First-principles data

Formula & Space group & Theory & net spin moment [μB/atom] \\
\hline
BaCuZnAs$_2$ & I$\bar{4}$m2 & r²SCAN+rVV10 & 0.00 \\
LiYC & P$\bar{6}$m2 & HSE06 & 0.00 \\
Bi$_2$BrF$_5$ & Pm & r²SCAN+rVV10 & 0.00 \\
Na$_3$PO$_2$S$_2$ & C2 & r²SCAN+rVV10 & 0.00 \\
HgBr$_2$ & Cmc2$_1$ & optB86b-vdW & 0.00 \\
YInO$_3$ & R3c & r2SCAN & 0.00 \\
Ca2CoRhH6 & Fm-3m & r2SCAN & 0.03 \\
Ra$_2$IrH$_4$ & Immm & r2SCAN & 0.00 \\